Simulation summary

PrAg₁₆Ga₈Al₇Se₃₂ (P1)
functional: HSEsol
ΔEf: -0.68 eV/atom

Hf₅Pb₂C₃ (I4/mmm)
functional: DFT (r2SCAN)
net spin moment: 0.00 Bohr magnetons per atom

Ti₉O₁₇ (Cm)
functional: DFT (r2SCAN)
remark: the magnetic order is undecided
maximum local magnetic moment: 0.16 Bohr magnetons
saturation magnetic polarisation Js: 0.00 T
absolute spin polarisation at the Fermi level: 5 %
energetic preference for ferromagnetism over the lowest-lying alternative ordering: 0.0 meV per magnetic atom

Mg7Be8PbSn16P32 (P-4)
functional: r²SCANh
net spin moment: 0.00 Bohr magnetons per atom

Cu₁₅O₈ (R-3m)
functional: r²SCAN+U+rVV10
remark: the magnetic order is undecided
maximum local magnetic moment: 0.08 Bohr magnetons
saturation magnetic polarisation Js: 0.03 T
absolute spin polarisation at the Fermi level: 63 %

Tl₂CdO₂ (R-3m)
functional: an optimally tuned hybrid (PBE-based, with a spin-orbit correction)
calculated Eg,dir − Eg,fund (OT hybrid functional): 0.86 eV

(100) orthorhombic CaZrO₃ surface (Pnma)
functional: DFT (r2SCAN)
remark: on (100), nearest to O and Zr
adsorption energy ΔE_ads of H₂ dissociated into neighboring fragments, calculated with r2SCAN: -0.15 eV

(11-1) AlSbO₄ surface (P2/c)
functional: DFT (r2SCAN)
ionisation energy: 7.43 eV